DFT results

## trigonal MgCdSTe (space group P3m1), +1% axial strain along [0001] at fixed cross-section
DFT-HSE06 results
lowest optical phonon frequency at Γ (imaginary shown as negative): 43.89 cm-1